Computed values

Task: estimate the HSE06+D3(BJ) result for an O vacancy in the interfacial region between an amorphous Al₂O₃ film and the SnO(001) substrate (1.1 angstroms inside the Al₂O₃ (amorphous) from interface 1) (remark: one site in one model; shallow levels aren't counted).
Answer: defect charge q stable over the whole SnO bandgap 0.00 e